Simulation summary

* LiCa5BiS2F10 (space group I4mm, No. 107): HSE06 with spin-orbit coupling band gap with spin-orbit coupling in HSE06 0.56 eV, spin splitting at the valence edge in HSE06 286 meV, linear coefficient of the valence edge's spin splitting in HSE06 4.61 eV Å, share of Rashba's pattern in the valence edge's spins in HSE06 99 %, share of the valence edge's spins on one axis in HSE06 61 %, overall share of the valence edge's spins on one axis in HSE06 50 %
* Hg2O (mercury oxide) (space group P3_121, No. 152): HSE06 with spin-orbit coupling band gap with spin-orbit coupling in HSE06 0.98 eV, spin splitting at the valence edge in HSE06 1 meV, spin splitting at the conduction edge in HSE06 0.000 meV, linear coefficient of the conduction edge's spin splitting in HSE06 0.12 eV Å, share of Rashba's pattern in the conduction edge's spins in HSE06 0.00 %, share of the conduction edge's spins on one axis in HSE06 98 %
* SnC2NH8I3 (space group Pm, No. 6): HSE06 with spin-orbit coupling band gap with spin-orbit coupling in HSE06 1.07 eV, spin splitting at the valence edge in HSE06 13 meV, linear coefficient of the valence edge's spin splitting in HSE06 0.65 eV Å, share of Rashba's pattern in the valence edge's spins in HSE06 72 %, share of the valence edge's spins on one axis in HSE06 91 %, overall share of the valence edge's spins on one axis in HSE06 91 %
* Sn9W4S23 (tin tungsten sulfide) (space group P3, No. 143): HSE06 with spin-orbit coupling band gap with spin-orbit coupling in HSE06 0.77 eV, spin splitting at the valence edge in HSE06 0.000 meV, linear coefficient of the valence edge's spin splitting in HSE06 0.00 eV Å, share of Rashba's pattern in the valence edge's spins in HSE06 0.00 %, spin splitting at the conduction edge in HSE06 0.000 meV, linear coefficient of the conduction edge's spin splitting in HSE06 0.02 eV Å
* LiCa7Y2BiS4F16 (space group I4mm, No. 107): HSE06 with spin-orbit coupling band gap with spin-orbit coupling in HSE06 0.37 eV, spin splitting at the valence edge in HSE06 0.000 meV, linear coefficient of the valence edge's spin splitting in HSE06 0.00 eV Å, share of Rashba's pattern in the valence edge's spins in HSE06 0.00 %, spin splitting at the conduction edge in HSE06 250 meV, linear coefficient of the conduction edge's spin splitting in HSE06 4.20 eV Å
* Pb3BiAuSeS4 (space group Cm, No. 8): HSE06 with spin-orbit coupling band gap with spin-orbit coupling in HSE06 0.74 eV, spin splitting at the valence edge in HSE06 35 meV, linear coefficient of the valence edge's spin splitting in HSE06 0.57 eV Å, share of Rashba's pattern in the valence edge's spins in HSE06 92 %, share of the valence edge's spins on one axis in HSE06 70 %, overall share of the valence edge's spins on one axis in HSE06 69 %
* K2Na2Sr2Hg2BiSbAs2 (space group Pm, No. 6): HSE06 with spin-orbit coupling band gap with spin-orbit coupling in HSE06 0.12 eV, spin splitting at the valence edge in HSE06 180 meV, linear coefficient of the valence edge's spin splitting in HSE06 3.93 eV Å, share of Rashba's pattern in the valence edge's spins in HSE06 49 %, share of the valence edge's spins on one axis in HSE06 100 %, overall share of the valence edge's spins on one axis in HSE06 65 %
* Ge3AsTe3 (space group R3m, No. 160): HSE06 with spin-orbit coupling band gap with spin-orbit coupling in HSE06 0.28 eV, spin splitting at the valence edge in HSE06 167 meV, spin splitting at the conduction edge in HSE06 125 meV, valley splitting of the valence edge in HSE06 167 meV, excess of the least direct gap over the band gap with spin-orbit coupling in HSE06 0.01 eV
* LaTaON2 (space group Pna2_1, No. 33): HSE06 with spin-orbit coupling band gap with spin-orbit coupling in HSE06 2.02 eV, spin splitting at the valence edge in HSE06 2 meV, spin splitting at the conduction edge in HSE06 22 meV, linear coefficient of the conduction edge's spin splitting in HSE06 0.37 eV Å, share of Rashba's pattern in the conduction edge's spins in HSE06 19 %, share of the conduction edge's spins on one axis in HSE06 89 %; vs lab value: LaTaON2 (phase not stated): optical gap = 2.0 eV (powder, diffuse reflectance onset)
* Na4Pd2TeSe2S (space group Cm, No. 8): HSE06 with spin-orbit coupling band gap with spin-orbit coupling in HSE06 1.43 eV, spin splitting at the valence edge in HSE06 54 meV, linear coefficient of the valence edge's spin splitting in HSE06 0.29 eV Å, share of Rashba's pattern in the valence edge's spins in HSE06 10 %, share of the valence edge's spins on one axis in HSE06 75 %, overall share of the valence edge's spins on one axis in HSE06 75 %
* Hg2ZnTe2Se (space group Imm2): HSE06 with spin-orbit coupling band gap with spin-orbit coupling in HSE06 0.17 eV, spin splitting at the valence edge in HSE06 4 meV, linear coefficient of the valence edge's spin splitting in HSE06 0.97 eV Å, share of Rashba's pattern in the valence edge's spins in HSE06 86 %, share of the valence edge's spins on one axis in HSE06 85 %, overall share of the valence edge's spins on one axis in HSE06 79 %
* Bi2PTe3IBr2 (space group Cm): HSE06 with spin-orbit coupling band gap with spin-orbit coupling in HSE06 0.50 eV, spin splitting at the valence edge in HSE06 181 meV, linear coefficient of the valence edge's spin splitting in HSE06 2.22 eV Å, share of Rashba's pattern in the valence edge's spins in HSE06 98 %, share of the valence edge's spins on one axis in HSE06 61 %, overall share of the valence edge's spins on one axis in HSE06 59 %
* Ag2BiHg2Al4SbTe6 (space group Pmm2): HSE06 with spin-orbit coupling band gap with spin-orbit coupling in HSE06 0.22 eV, spin splitting at the valence edge in HSE06 13 meV, linear coefficient of the valence edge's spin splitting in HSE06 1.30 eV Å, share of Rashba's pattern in the valence edge's spins in HSE06 65 %, share of the valence edge's spins on one axis in HSE06 98 %, overall share of the valence edge's spins on one axis in HSE06 97 %
* BiSbAsTe3SI (space group R3m): HSE06 with spin-orbit coupling band gap with spin-orbit coupling in HSE06 0.00 eV